Simulation summary

With HISS + transition-state theory with r2SCAN prefactors, we obtain for O vacancy in amorphous In–Zn–O with a cation ratio In:Zn of 2:1 (sample #7, 168 atoms) (remark: a learned potential made the glass; not checked against measurements; corrected for the glass's own relaxation) a log10 diffusion coefficient (cm²/s) of the defect with charge +2 at T = 100 °C of -22.5, a log10 diffusion coefficient (cm²/s) of the defect with charge +2 at T = 200 °C of -18.0, a log10 diffusion coefficient (cm²/s) of the defect with charge +2 at T = 300 °C of -15.1 and a log10 diffusion coefficient (cm²/s) of the defect with charge +2 at T = 400 °C of -13.1.
With HISS + transition-state theory with r2SCAN prefactors, we obtain for interstitial H in amorphous InGaZnO4 of low density (4.75 g/cm³) (168-atom sample no. 6) (remark: a learned potential made the glass; the activation energy is too high, to judge by measurements) a log₁₀(D / cm² s⁻¹) at 100 °C for E_F = E_CBM, including trapping at q = -1 of -23.4, a log₁₀(D / cm² s⁻¹) at 200 °C for E_F = E_CBM, including trapping at q = -1 of -18.8, a log₁₀(D / cm² s⁻¹) at 300 °C for E_F = E_CBM, including trapping at q = -1 of -15.8 and a log₁₀(D / cm² s⁻¹) at 400 °C for E_F = E_CBM, including trapping at q = -1 of -13.8.
With HSE06 (relaxed in HSE06) + transition-state theory with r2SCAN prefactors, we obtain for O vacancy in amorphous In–Ga–O with a cation ratio In:Ga of 1:2 (sample #8, 180 atoms) (remark: a learned potential made the glass; not checked against measurements; corrected for the glass's own relaxation; a lower path may be missing) a log₁₀(D / cm² s⁻¹) at 100 °C for E_F = E_CBM, including trapping at q = 0 of -28.0, a log₁₀(D / cm² s⁻¹) at 200 °C for E_F = E_CBM, including trapping at q = 0 of -22.1, a log₁₀(D / cm² s⁻¹) at 300 °C for E_F = E_CBM, including trapping at q = 0 of -18.2 and a log₁₀(D / cm² s⁻¹) at 400 °C for E_F = E_CBM, including trapping at q = 0 of -15.5.
Calculations on an O vacancy in amorphous In-Ga-Zn oxide (In:Ga:Zn = 2:1:2) (161-atom sample no. 2) with HSE06 (relaxed in HSE06) + transition-state theory with r2SCAN prefactors (remark: a learned potential made the glass; not checked against measurements) yield a log₁₀(D / cm² s⁻¹) at 100 °C for E_F = E_CBM, including trapping at q = 0 of -19.6, a log₁₀(D / cm² s⁻¹) at 200 °C for E_F = E_CBM, including trapping at q = 0 of -15.7, a log₁₀(D / cm² s⁻¹) at 300 °C for E_F = E_CBM, including trapping at q = 0 of -13.2 and a log₁₀(D / cm² s⁻¹) at 400 °C for E_F = E_CBM, including trapping at q = 0 of -11.4.
With DD-PBE0 + transition-state theory with r2SCAN prefactors, we obtain for H interstitial in 2:3:1 (In:Ga:Zn) amorphous In-Ga-Zn oxide (sample #8, 174 atoms) (remark: a learned potential made the glass; the activation energy is too high, to judge by measurements; the highest saddle's energy is only estimated) a log₁₀(D / cm² s⁻¹) at 300 °C for E_F = E_CBM, including trapping at q = -1 of -12.9 and a log₁₀(D / cm² s⁻¹) at 400 °C for E_F = E_CBM, including trapping at q = -1 of -11.2.
Calculations on an O vacancy in amorphous In-Ga-Zn oxide (In:Ga:Zn = 3:1:2) (168-atom sample no. 2) with DD-PBE0 + transition-state theory with r2SCAN prefactors (remark: a learned potential made the glass; not checked against measurements) yield a log10 diffusion coefficient (cm²/s) of the defect with charge +2 at T = 100 °C of -21.3, a log10 diffusion coefficient (cm²/s) of the defect with charge +2 at T = 200 °C of -17.2, a log10 diffusion coefficient (cm²/s) of the defect with charge +2 at T = 300 °C of -14.5 and a log10 diffusion coefficient (cm²/s) of the defect with charge +2 at T = 400 °C of -12.7.
Calculations on H interstitial in 1:3:2 (In:Ga:Zn) amorphous In-Ga-Zn oxide (sample #2, 168 atoms) with DD-PBE0 + transition-state theory with r2SCAN prefactors (remark: a learned potential made the glass; the activation energy is too high, to judge by measurements) yield a log10 diffusion coefficient (cm²/s) of the defect with charge +1 at T = 100 °C of -19.3, a log10 diffusion coefficient (cm²/s) of the defect with charge +1 at T = 200 °C of -15.3, a log10 diffusion coefficient (cm²/s) of the defect with charge +1 at T = 300 °C of -12.8 and a log10 diffusion coefficient (cm²/s) of the defect with charge +1 at T = 400 °C of -11.0.
Calculations on V_O in amorphous In-Ga-Zn-O (In:Ga:Zn = 2:1:1 at. ratio) (sample mean) with r2SCAN + transition-state theory (remark: a learned potential made the glass; not checked against measurements) yield a log10 diffusion coefficient (cm²/s) of the defect with charge +2 at T = 100 °C of -19.3, a log10 diffusion coefficient (cm²/s) of the defect with charge +2 at T = 200 °C of -15.5, a log10 diffusion coefficient (cm²/s) of the defect with charge +2 at T = 300 °C of -13.1 and a log10 diffusion coefficient (cm²/s) of the defect with charge +2 at T = 400 °C of -11.4.
Calculations on H interstitial in 10:1:1 (In:Ga:Zn) amorphous In-Ga-Zn oxide (sample #5, 177 atoms) with r2SCAN + transition-state theory (remark: a learned potential made the glass; the activation energy is too high, to judge by measurements) yield a log10 diffusion coefficient (cm²/s) of the defect with charge +1 at T = 100 °C of -17.6, a log10 diffusion coefficient (cm²/s) of the defect with charge +1 at T = 200 °C of -14.2, a log10 diffusion coefficient (cm²/s) of the defect with charge +1 at T = 300 °C of -11.9 and a log10 diffusion coefficient (cm²/s) of the defect with charge +1 at T = 400 °C of -10.4.
Calculations on H interstitial in 5:1:6 (In:Ga:Zn) amorphous In-Ga-Zn oxide (sample #4, 162 atoms) with HSE06 (relaxed in HSE06) + transition-state theory with r2SCAN prefactors (remark: a learned potential made the glass; the activation energy is too high, to judge by measurements) yield a log10 diffusion coefficient (cm²/s) of the defect with charge +1 at T = 100 °C of -15.1, a log10 diffusion coefficient (cm²/s) of the defect with charge +1 at T = 200 °C of -12.2, a log10 diffusion coefficient (cm²/s) of the defect with charge +1 at T = 300 °C of -10.3 and a log10 diffusion coefficient (cm²/s) of the defect with charge +1 at T = 400 °C of -9.0.
With HISS + transition-state theory with r2SCAN prefactors, we obtain for missing oxygen atom in the amorphous Ga2O3 network (sample mean) (remark: a learned potential made the glass; not checked against measurements) a log10 diffusion coefficient (cm²/s) of the defect with charge +2 at T = 100 °C of -27.6, a log10 diffusion coefficient (cm²/s) of the defect with charge +2 at T = 200 °C of -22.0, a log10 diffusion coefficient (cm²/s) of the defect with charge +2 at T = 300 °C of -18.3 and a log10 diffusion coefficient (cm²/s) of the defect with charge +2 at T = 400 °C of -15.7.
With r2SCAN + transition-state theory, we obtain for O vacancy in amorphous In–Zn–O with a cation ratio In:Zn of 1:1 (sample #5, 162 atoms) (remark: a learned potential made the glass; not checked against measurements; corrected for the glass's own relaxation) a log10 diffusion coefficient (cm²/s) of the defect with charge +2 at T = 100 °C of -17.7, a log10 diffusion coefficient (cm²/s) of the defect with charge +2 at T = 200 °C of -14.6, a log10 diffusion coefficient (cm²/s) of the defect with charge +2 at T = 300 °C of -12.5 and a log10 diffusion coefficient (cm²/s) of the defect with charge +2 at T = 400 °C of -11.1.